Computed values

Sc$_{2}$Cu$_{2}$Ge$_{4}$O$_{13}$ [P2$_{1}$/m] was studied in DFT-r2SCAN, where its band gap pressure coefficient equals -1.1 meV/GPa, its theoretical band gap volume deformation potential equals 0.09 eV, its theoretical direct band gap deformation potential ∂E$_{g}$,dir/∂ln V equals -0.13 eV, its volume scaling exponent of the magnetic moment equals -0.07 and its bulk modulus −V(∂P/∂V) equals 76.7 GPa.
Sc$_{2}$(CO$_{3}$)$_{3}$ (scandium carbonate) [I2$_{1}$3] was studied in DFT-r2SCAN, where its band gap pressure coefficient equals 88.2 meV/GPa, its theoretical band gap volume deformation potential equals -7.34 eV, its theoretical direct band gap deformation potential ∂E$_{g}$,dir/∂ln V equals -7.58 eV and its bulk modulus −V(∂P/∂V) equals 83.2 GPa.